DFT results

When AsH3 adsorbed on Si0.5Ge0.5(100)-(2×1), with one H on each dimer atom (1.22 nm² cell) is calculated with r2SCAN+rVV10 (remark: one random arrangement of the alloy), the shortest As–H distance between the molecule and the surface (As in the molecule, H in the surface) is 2.99 Å.